First-principles data

With RPBE ΔSCF on r²SCAN+rVV10 geometries, we obtain for a Ru atom (in C5H5Ru; bonded to 5 C, and to 4 Ta of the surface) of the adsorbed product of the step RuCp2 → Ru(C5H5)* + C5H5* on pristine tantalum (110) substrate (θ = 0.81 nm⁻²) (remark: not checked against measurements; the product may have lower forms; less sure for a transition metal in a compound) a core-level Ru 3d5/2 binding-energy shift (relative to Ru bonded to 10 C in gaseous RuCp2, after adding the adsorbate-free surface's work function) of -1.50 eV.